Calculations on Sc2SeS2 (Immm) with r2SCAN yield a mean Bader charge (Sc) of 1.86 e, a mean Bader charge (Se) of -1.22 e and a mean Bader charge (S) of -1.25 e.

Calculations on β-Al₂Te₃ with r2SCAN+rVV10 yield a mean Bader charge (Al) of 1.98 e and a mean Bader charge (Te) of -1.32 e.

With r2SCAN, we obtain for Ba2Au4In3Sb (P-4m2) a mean Bader charge (Ba) of 1.34 e, a mean Bader charge (Au) of -0.96 e, a mean Bader charge (In) of 0.41 e and a mean Bader charge (Sb) of -0.08 e.

With r2SCAN, we obtain for FeCrSc₂Si₂C (Cm, monoclinic) a mean Bader charge (Sc) of 1.63 e, a mean Bader charge (Cr) of 0.55 e, a mean Bader charge (Fe) of -0.13 e, a mean Bader charge (Si) of -1.00 e and a mean Bader charge (C) of -1.67 e.

With r2SCAN+U, we obtain for NbTiO₄ (Cmmm, orthorhombic) a mean Bader charge (Ti) of 2.25 e, a mean Bader charge (Nb) of 2.75 e and a mean Bader charge (O) of -1.25 e.

With r2SCAN+rVV10, we obtain for CaNaRb₂Cl₅ (Cmcm, orthorhombic) a mean Bader charge (Rb) of 0.85 e, a mean Bader charge (Na) of 0.88 e, a mean Bader charge (Ca) of 1.60 e and a mean Bader charge (Cl) of -0.84 e.

Calculations on Ga₂V₃Nb (C2/m, monoclinic) with r2SCAN yield a mean Bader charge (Nb) of 0.43 e, a mean Bader charge (V) of 0.39 e and a mean Bader charge (Ga) of -0.79 e.

Calculations on BaAgB9O15 (R3c) with r2SCAN yield a mean Bader charge (Ag) of 0.74 e, a mean Bader charge (Ba) of 1.74 e, a mean Bader charge (B) of 2.43 e and a mean Bader charge (O) of -1.62 e.

Calculations on KCoVCl6 (C2) with r2SCAN+U+rVV10 yield a mean Bader charge (K) of 0.88 e, a mean Bader charge (Co) of 1.28 e, a mean Bader charge (V) of 1.79 e and a mean Bader charge (Cl) of -0.66 e.

With r2SCAN+U, we obtain for CsInPu2Cl8 (P2/m) a mean Bader charge (Cs) of 0.88 e, a mean Bader charge (In) of 0.84 e, a mean Bader charge (Pu) of 2.07 e and a mean Bader charge (Cl) of -0.73 e.

With r2SCAN, we obtain for Pt₃Y₄Si (Pmm2, orthorhombic) a mean Bader charge (Y) of 1.72 e, a mean Bader charge (Pt) of -1.85 e and a mean Bader charge (Si) of -1.35 e.

With r2SCAN+rVV10, we obtain for C6H3Br3O2 (P212121) a mean Bader charge (C) of 0.20 e, a mean Bader charge (H) of 0.44 e, a mean Bader charge (O) of -1.18 e and a mean Bader charge (Br) of -0.05 e.